First-principles data

Compound & Functional & Remark & Result \\
\hline
Pbca PdS2(001) on Pm-3m CsPbCl3(100) & r2SCAN+rVV10 & - & work of separation 0.34 J/m²; shortest distance across 3.36 Å; interface dipole -0.07 eV \\
I4/mmm TiGa3(112) on Pnna GeAsSe(001) & r2SCAN+rVV10 & this method failed a lab check: work of separation & work of separation 0.81 J/m² \\
orthorhombic AlGaN2(010) [wurtzite (10-10)] grown on hexagonal molybdenum ditelluride (0001) & r2SCAN+rVV10 & - & work of separation 0.48 J/m²; shortest distance across 3.35 Å; interface dipole 0.19 eV \\
fcc palladium(111) grown on gallium selenide (0001) [P63/mmc] & r2SCAN+rVV10 & this method failed a lab check: work of separation & work of separation 1.14 J/m² \\
TiAl(101) on Ta3N5(011) (pseudobrookite structure) & r2SCAN+rVV10 & this method failed its lab check & work of separation 2.38 J/m²; work of adhesion (at most twice the metal's surface energy) 2.38 J/m²; contact angle 81 degrees \\
defect chalcopyrite zinc aluminum selenide (100) grown on tetragonal BaCu2O2(001) & r2SCAN+rVV10 & - & work of separation 0.39 J/m²; shortest distance across 2.34 Å; interface dipole 0.75 eV \\
cubic hafnium oxide (110) grown on rhombohedral barium titanate (11-20) & r2SCAN+rVV10 & - & work of separation 1.88 J/m²; shortest distance across 1.88 Å; interface dipole 0.46 eV \\
P-62m TaN(10-11) on P42/nmc HfO2(100) & r2SCAN+rVV10 & this method failed a lab check: work of separation & work of separation 1.90 J/m² \\
orthorhombic magnesium dititanate (110) grown on wolframite indium niobate (010) & r2SCAN+rVV10 & - & work of separation 1.34 J/m²; shortest distance across 2.04 Å; interface dipole -0.02 eV \\
orthorhombic platinum silicide (011) grown on bcc molybdenum(110) & r2SCAN+rVV10 & - & work of separation 3.68 J/m²; shortest distance across 2.40 Å; contact potential 0.35 eV \\
β-WP2(010) grown on α-Pt2Si(101) & r2SCAN+rVV10 & - & work of separation 1.80 J/m²; shortest distance across 2.23 Å; contact potential -0.04 eV \\
fcc aluminum(111) grown on hcp thallium(0001) & r2SCAN+rVV10 & - & work of separation 1.12 J/m²; shortest distance across 2.91 Å; contact potential 0.41 eV \\
mullite-type Bi2Al4O9(100) grown on cubic indium antimonide (110) & r2SCAN+rVV10 & - & work of separation 0.16 J/m²; shortest distance across 3.46 Å; interface dipole -0.14 eV \\
tetragonal copper aluminum disulfide (110) grown on tetragonal InGaSb2(100) [zincblende (110)] & r2SCAN+rVV10 & - & work of separation 0.32 J/m²; shortest distance across 2.63 Å; interface dipole 0.73 eV \\
P63/mmc Zr3Al3C5(0001) on C2/m TaSb2(20-1) & r2SCAN+rVV10 & - & work of separation 2.01 J/m²; shortest distance across 2.65 Å; contact potential -2.05 eV \\
Ti-terminated titanium tin carbide (0001) covered by chromium(110) & r2SCAN+rVV10 & - & work of separation 4.67 J/m²; work of adhesion (at most twice the metal's surface energy) 4.67 J/m²; contact angle 61 degrees; spacing 2.40 Å \\